wurtzite AlN in P63mc, Ti on Al's site next to Zr on Al's site, charge 0, spin 1, about Cs symmetry, nucleus: Al with 4 N at 1.83 to 1.90 Å, 3.23 Å from the atom with the most spin, mean of 2 alike
functional: HSE06
remark: the ground state is unsure; the isotropic part lacks core polarization
principal ²⁷Al hyperfine value (smallest in size): 13.7 MHz
principal ²⁷Al hyperfine value (middle in size): 14.1 MHz
principal ²⁷Al hyperfine value (largest in size): 17.2 MHz

alpha-aluminum(III) oxide, nearest-neighbor Zr$_{Al}$–N$_{O}$ pair, charge +1, spin 1/2, about C1 symmetry, nucleus: Al with 5 O at 1.81 to 2.03 Å and 1 N at 1.93 Å, 1.93 Å from the atom with the most spin
functional: HSE06
remark: the isotropic part lacks core polarization
principal ²⁷Al hyperfine value (smallest in size): -20.3 MHz
principal ²⁷Al hyperfine value (middle in size): -24.3 MHz
principal ²⁷Al hyperfine value (largest in size): -24.4 MHz